Calculated properties

| Formula | Space group | Method | Index of refraction calculated with HSE06 | HSE06-calculated refractive-index anisotropy Δn | experimental value |
|---|---|---|---|---|---|
| SrCaNCl | R3̄m, No. 166 | HSE06, on the structure from r2SCAN+rVV10, of the electrons alone, at long wavelengths | 2.033 | 0.068 | - |
| BeTiN2 | P3m1 | HSE06, on the structure from r2SCAN, of the electrons alone, at long wavelengths | 2.866 | 0.567 | - |
| NaBeAs | P6₃/mmc, No. 194 | HSE06, on the structure from r2SCAN, of the electrons alone, at long wavelengths | 2.658 | 0.398 | - |
| Cs2TlYI6 | Fm-3m | HSE06, on the structure from HSEsol, of the electrons alone, at long wavelengths | 1.895 | 0.000 | - |
| CuBS₂ | I4̄2d, No. 122 | HSE06, on the structure from r2SCANh, of the electrons alone, at long wavelengths | 2.621 | 0.044 | - |
| NaBeP | P4/nmm, No. 129 | HSE06, on the structure from r2SCAN+rVV10, of the electrons alone, at long wavelengths | 2.569 | 0.279 | - |
| GaP | - | HSE06, on the structure from r2SCAN, of the electrons alone | 2.980 | 0.000 | refractive index = 3.452 (zincblende, 300 K) |
| SiB₃ | P2/m, No. 10 | HSE06, on the structure from r2SCAN, of the electrons alone, at long wavelengths | 3.111 | 0.488 | - |
| Mg₂NCl | P3m1, No. 156 | HSE06, on the structure from r2SCAN, of the electrons alone, at long wavelengths | 2.009 | 0.081 | - |
| YAgS₂ | R3̄m, No. 166 | HSE06, on the structure from r2SCAN+rVV10, of the electrons alone, at long wavelengths | 2.541 | 0.111 | - |
| rock-salt MgSe | Fm-3m | HSE06, on the structure from r2SCAN+rVV10, of the electrons alone, at long wavelengths | 2.426 | 0.000 | refractive index = 2.44 (rock salt, at 589 nm) |
| high-temperature CuCN | - | HSE06, on the structure from r2SCAN, of the electrons alone | 1.812 | 0.492 | CuCN (phase not stated): refractive index = 2.07 (at 589 nm, greatest principal value) |
| CaBe₂N₂ | P3̄m1, No. 164 | HSE06, on the structure from HSE06, of the electrons alone | 2.223 | 0.091 | - |